Simulation summary

* Nd$_3$GeN in Pm$\bar{3}$m: LDA theoretical bandgap 0.00 eV